Calculated properties

B3LYP-D4/C-PCM gives the third transition state in the aqueous cleavage of the Si-O bond of Si-OH at a corner of the cube Si8O12, whose other corners bear H (a cluster model of SiO2) by HF (3 further explicit waters, etchant at 1 mol/L, associative path; at this point: Si-O breaks) a r(Si–O_leaving) of 2.242 Å and an unsigned wavenumber of the imaginary mode of 126 cm-1.